| Compound | Space group | Functional | Density [g/cm³] | avg. NN distance rNN [angstrom] | Lattice constant a [angstrom] | b lattice parameter [angstrom] | Lattice parameter c [angstrom] | Average distance from the Ru site to its 6 nearest neighbors [angstrom] |
|---|---|---|---|---|---|---|---|---|
| Ti₂Ru₂C₃N | Cmmm | r²SCAN | 7.139 | 2.027 | 6.135 | 8.600 | 3.068 | 2.172 |